Ta$_{2}$MoFe (#225) / DFT-r2SCAN / formation energy: -0.09 eV/atom
K$_{2}$CrF$_{5}$ (#15) / r2SCAN+U / formation energy: -3.11 eV/atom
TlGeVI$_{6}$ (#149) / r2SCAN+U+rVV10 / formation energy: -0.48 eV/atom
CsNiPaTe$_{3}$ (#11) / r2SCAN+rVV10 / formation energy: -0.92 eV/atom
AgGe$_{2}$TeSe$_{2}$ (#36) / r2SCAN+rVV10 / formation energy: -0.07 eV/atom
FrHTe (#38) / r2SCAN+rVV10 / formation energy: -0.68 eV/atom
Mg$_{3}$Ag$_{4}$Ga$_{4}$ (#12) / DFT-r2SCAN / formation energy: -0.11 eV/atom
LaNi$_{2}$Cu$_{2}$ (#139) / DFT-r2SCAN / formation energy: -0.12 eV/atom
TiNbO$_{4}$ (#2) / r2SCAN+U / formation energy: -3.12 eV/atom
KCrSe$_{2}$ (#160) / DFT-r2SCAN / formation energy: -1.12 eV/atom
C18H30N4O8S2 (P-1) / r2SCAN+rVV10 / formation energy: -0.36 eV/atom
Y$_{2}$InGe$_{2}$ (#65) / DFT-r2SCAN / formation energy: -0.73 eV/atom
Sr$_{2}$NiBiN (#123) / DFT-r2SCAN / formation energy: -0.71 eV/atom
Ca$_{6}$SiBi$_{2}$ (#189) / r2SCAN+rVV10 / formation energy: -0.75 eV/atom
Ti$_{2}$Mn$_{2}$IrPtAl$_{2}$ (#115) / DFT-r2SCAN / formation energy: -0.73 eV/atom
Sr2HoCu2GaO7 (Ima2) / r2SCAN+U / formation energy: -2.45 eV/atom